We ran LDA on Ca₃GeS (space group Pnma, No. 62) and found that its enthalpy of formation is -1.25 eV atom⁻¹.